Simulation summary

Calculations on an O atom (neighbours Zn at 1.97 Å (which has 4 O), In at 2.14 Å (3 O), In at 2.19 Å (6 O), In at 2.25 Å (5 O); 2.92 Å from the defect) at an O vacancy holding one H (charge 0; as H on metal; the missing O was bonded to 2 In and 2 Zn; nearest metals Zn at 1.8 Å, Zn at 2.0 Å, Ga at 3.3 Å, In at 3.3 Å and In at 3.4 Å) in low-density non-crystalline InGaZnO₄ (mass density 5.24 g/cm³) with r2SCAN (remark: not checked against measurements; a learned potential made the glass; it may ionize in a larger cell; this form is never the stable one in HSE06) yield a Fermi contact coupling A_iso of ¹⁷O of -107 MHz, a smallest-magnitude principal value of the ¹⁷O hyperfine tensor of -90.0 MHz, a ¹⁷O hyperfine principal value (intermediate in magnitude) of -90.0 MHz and a largest-magnitude ¹⁷O A-tensor principal component of -141 MHz.
Calculations on an O atom (neighbours Ga at 1.98 Å (which has 3 O), In at 2.17 Å (5 O), Zn at 2.17 Å (3 O), In at 2.21 Å (6 O); 2.8 Å from the defect) at an O vacancy with one H 3.4 Å away (charge 0; as H on metal; the missing O was bonded to 3 In and 1 Zn; the metals nearest to the vacant site are Ga at 1.7 Å, In at 1.8 Å, In at 2.3 Å, Zn at 2.9 Å and In at 3.6 Å) in amorphous In-Ga-Zn oxide (In:Ga:Zn = 2:1:1) with r2SCAN (remark: not checked against measurements; a learned potential made the glass; this form is never the stable one in HSE06) yield a Fermi contact coupling A_iso of ¹⁷O of -76.0 MHz, a smallest-magnitude principal value of the ¹⁷O hyperfine tensor of -65.0 MHz, a ¹⁷O hyperfine principal value (intermediate in magnitude) of -65.0 MHz and a largest-magnitude ¹⁷O A-tensor principal component of -99.0 MHz.
Calculations on an O atom (neighbours Ga at 1.95 Å (which has 5 O), In at 2.17 Å (4 O), In at 2.26 Å (5 O), In at 2.34 Å (6 O); 2.74 Å from the defect) at an O vacancy holding one H (charge 0; as H on metal; the missing O was bonded to 2 In and 2 Ga; nearest metals Ga at 2.0 Å, In at 2.1 Å, Ga at 2.2 Å, In at 2.2 Å and Zn at 3.4 Å) in amorphous In-Ga-Zn oxide (In:Ga:Zn = 2:3:1) with HSE06 on r²SCAN geometries (remark: not checked against measurements; a learned potential made the glass; it may ionize in a larger cell; this form is never the stable one in HSE06) yield a Fermi contact coupling A_iso of ¹⁷O of -66.3 MHz, a smallest-magnitude principal value of the ¹⁷O hyperfine tensor of -54.4 MHz, a ¹⁷O hyperfine principal value (intermediate in magnitude) of -54.8 MHz and a largest-magnitude ¹⁷O A-tensor principal component of -89.8 MHz.
Calculations on an O atom (neighbours Ga at 1.86 Å (which has 4 O), Ga at 1.95 Å (5 O), Ga at 2.15 Å (5 O); 2.62 Å from the defect) at an O vacancy with one H 3.0 Å away (charge 0; as H on metal; the missing O was bonded to 3 Ga; the metals nearest to the vacant site are Ga at 1.2 Å, Ga at 1.8 Å, Ga at 2.5 Å, Ga at 3.1 Å and Ga at 3.2 Å) in a-Ga₂O₃ with HSE06 on r²SCAN geometries (remark: not checked against measurements; a learned potential made the glass; this form is never the stable one in HSE06) yield a Fermi contact coupling A_iso of ¹⁷O of -46.7 MHz, a smallest-magnitude principal value of the ¹⁷O hyperfine tensor of -31.9 MHz, a ¹⁷O hyperfine principal value (intermediate in magnitude) of -32.3 MHz and a largest-magnitude ¹⁷O A-tensor principal component of -75.8 MHz.
With LAK on r²SCAN geometries, we obtain for an O atom (neighbours Ga at 1.84 Å (which has 3 O), Zn at 1.88 Å (4 O), In at 2.04 Å (6 O); 3.01 Å from the defect) at an O vacancy holding one H (charge 0; as H on metal; the missing O was bonded to 2 Ga and 1 Zn; nearest metals Zn at 1.7 Å, Ga at 1.9 Å, Ga at 1.9 Å, Ga at 3.1 Å and Zn at 3.3 Å) in amorphous In-Ga-Zn oxide (In:Ga:Zn = 1:2:1) (remark: not checked against measurements; a learned potential made the glass; it may ionize in a larger cell; this form is never the stable one in HSE06) a Fermi contact coupling A_iso of ¹⁷O of -84.0 MHz, a smallest-magnitude principal value of the ¹⁷O hyperfine tensor of -76.0 MHz, a ¹⁷O hyperfine principal value (intermediate in magnitude) of -76.0 MHz and a largest-magnitude ¹⁷O A-tensor principal component of -101 MHz.
With HSE06 on r²SCAN geometries, we obtain for an O atom (neighbours Ga at 1.87 Å (which has 4 O), Ga at 1.87 Å (4 O), Ga at 2.27 Å (5 O); 2.55 Å from the defect) at an O vacancy holding one H (charge 0; as H on metal; the missing O was bonded to 3 Ga; nearest metals Ga at 2.1 Å, Ga at 2.3 Å, Ga at 2.5 Å, Ga at 3.2 Å and In at 3.4 Å) in amorphous In-Ga oxide (In:Ga = 1:5) (remark: not checked against measurements; a learned potential made the glass; this form is never the stable one in HSE06) a Fermi contact coupling A_iso of ¹⁷O of -77.0 MHz, a smallest-magnitude principal value of the ¹⁷O hyperfine tensor of -65.0 MHz, a ¹⁷O hyperfine principal value (intermediate in magnitude) of -65.0 MHz and a largest-magnitude ¹⁷O A-tensor principal component of -101 MHz.